Formula, Symmetry, Case, Theory, Remark, Result
CsInF3, Fm-3m, -, r²SCAN+rVV10, -, hole self-trapping energy 1.22 eV; self-trapped hole level depth 2.50 eV
LuBiMg2O6, R3, -, r²SCAN, -, modulus of elasticity in shear 79 GPa; Young's modulus (Y) 200 GPa
ZrTa2C3, Fddd, interstitial H, r²SCAN, -, binding energy of an extra hydrogen atom to the host lattice -1.68 eV; relaxation volume of one H interstitial 3.2 Å^3; H-induced change in net cell magnetic moment (one atom added) 0.00 μ_B
orthorhombic palladium phosphide sulfide, Pbcn, -, r²SCAN+rVV10, -, bulk modulus B_0 71 GPa
tetragonal Ga3 Li1 Ni2 (210), P4/mmm, no spin, r²SCAN, perhaps lowered by a distortion, γ_surf 0.99 J m⁻²
hexagonal Li1 Ni1 Sn1 (10-10), P63/mmc, no spin, r²SCAN, -, γ_surf 0.90 J m⁻²
orthorhombic La3 Si4, Immm, -, r²SCAN, -, cell volume per atom 24.0 A^3/atom
orthorhombic Ge1 Sr4 Te2, Pnma, -, r²SCAN+rVV10, -, magnetic moment per atom 0.00 μB per atom